Simulation summary

We ran PBEsol + Landauer transport on the F-decorated bcc Mo Σ11(332)[1-10] symmetric tilt GB (interstitial, 4.3 solute atoms/nm²) (remark: the same calculation in r2SCAN missed its lab check on pure metals' clean boundaries; may not be converged) and found that its ΔγGB (specific resistance change from the clean GB) is 0.126 fΩ m², its specific resistance (resistance × area) is 1.01 fΩ m², its R̄ is 55.8 % and its Landauer conductance per unit area is 0.5511 ×10¹⁵ S/m².
When B in the Σ = 5 (210) symmetric tilt boundary of fcc Cu, tilt axis [001] (interstitial, 3.5 solute atoms/nm²) is calculated with PBEsol + Landauer transport (remark: the same calculation in r2SCAN missed its lab check on pure metals' clean boundaries; may not be converged), the ΔγGB (specific resistance change from the clean GB) is 0.146 fΩ m², the specific resistance (resistance × area) is 0.285 fΩ m², the R̄ is 24.9 % and the Landauer conductance per unit area is 0.8715 ×10¹⁵ S/m².
We ran PBEsol + Landauer transport on the interstitially F-doped Σ5 (310)[001] symmetric tilt GB in CsCl-type RuAl (3.55 solute atoms/nm²) (remark: the same calculation in r2SCAN missed its lab check on pure metals' clean boundaries; may not be converged) and found that its ΔγGB (specific resistance change from the clean GB) is -0.23 fΩ m², its specific resistance (resistance × area) is 2.02 fΩ m², its R̄ is 72.6 % and its Landauer conductance per unit area is 0.3599 ×10¹⁵ S/m².
When O at the (11-21)[1-100] symmetric tilt boundary in hexagonal close-packed Ru (interstitial, 4.77 solute atoms/nm²) is calculated with LAK + Landauer transport (remark: the same calculation in r2SCAN missed its lab check on pure metals' clean boundaries; the solute changed the boundary's structure), the ΔγGB (specific resistance change from the clean GB) is 0.337 fΩ m², the specific resistance (resistance × area) is 0.735 fΩ m², the R̄ is 53.6 % and the Landauer conductance per unit area is 0.7296 ×10¹⁵ S/m².
We ran LAK + Landauer transport on N at the Σ9 symmetric tilt GB in fcc Rh with boundary plane (221) and tilt axis [1-10] (interstitial, 2.31 solute atoms/nm²) (remark: the same calculation in r2SCAN missed its lab check on pure metals' clean boundaries; may not be converged) and found that its ΔγGB (specific resistance change from the clean GB) is 0.067 fΩ m², its specific resistance (resistance × area) is 0.464 fΩ m², its R̄ is 51.3 % and its Landauer conductance per unit area is 1.107 ×10¹⁵ S/m².
When S in fcc Ir (at the Σ7 (321)[-111] STGB) (solute in place of Ir, solute density per area 3.62 nm⁻²) is calculated with PBEsol + Landauer transport (remark: the same calculation in r2SCAN missed its lab check on pure metals' clean boundaries; the solute changed the boundary's structure; may not be converged), the ΔγGB (specific resistance change from the clean GB) is 0.016 fΩ m², the specific resistance (resistance × area) is 0.740 fΩ m², the R̄ is 59.9 % and the Landauer conductance per unit area is 0.8092 ×10¹⁵ S/m².
We ran r2SCAN + Landauer transport on Sn substituting for Ti at the (011) twin boundary in C54 TiSi2 (0.88 solute atoms per nm², with a the shortest axis and c the longest) (remark: this method missed its lab check on pure metals' clean boundaries; may not be converged) and found that its ΔγGB (specific resistance change from the clean GB) is 0.389 fΩ m², its specific resistance (resistance × area) is 1.22 fΩ m², its R̄ is 42.7 % and its Landauer conductance per unit area is 0.3508 ×10¹⁵ S/m².
When Mn substituting for Ni at the Σ5 (310)[001] symmetric tilt grain boundary in CsCl-type NiAl (1.29 solute atoms per nm²) is calculated with PBEsol + Landauer transport (remark: the same calculation in r2SCAN missed its lab check on pure metals' clean boundaries; what a magnetic solute adds depends strongly on the functional; may not be converged), the ΔγGB (specific resistance change from the clean GB) is 0.175 fΩ m², the specific resistance (resistance × area) is 0.731 fΩ m², the R̄ is 42.4 % and the Landauer conductance per unit area is 0.5800 ×10¹⁵ S/m².
When bcc W asymmetric Σ75 (3 -4 0)/(2 -11 10) GB, 52.2° misorientation, with interstitial O (site ranked 1 of 117 by stability with a machine-learned interatomic potential (1 = most stable), 0.66 solute atoms/nm²) is calculated with LAK + Landauer transport (remark: the same calculation in r2SCAN missed its lab check on pure metals' clean boundaries), the ΔγGB (specific resistance change from the clean GB) is -0.038 fΩ m², the specific resistance (resistance × area) is 1.97 fΩ m², the R̄ (incident from (3 -4 0) grain) is 58.3 %, the R̄ (incident from (2 -11 10) grain) is 58.1 % and the Landauer conductance per unit area is 0.2960 ×10¹⁵ S/m².
We ran r2SCAN + Landauer transport on C at the asymmetric 31° grain boundary (-5 -3 4)/(-3 2 1) in θ-CuAl2 (putative ground state, 3.63 solutes/nm²) (remark: this method missed its lab check on pure metals' clean boundaries; the solute changed the boundary's structure; a lower structure may exist) and found that its ΔγGB (specific resistance change from the clean GB) is 0.234 fΩ m², its specific resistance (resistance × area) is 1.23 fΩ m², its R̄ (incident from (-5 -3 4) grain) is 54.6 %, its R̄ (incident from (-3 2 1) grain) is 53.1 % and its Landauer conductance per unit area is 0.4370 ×10¹⁵ S/m².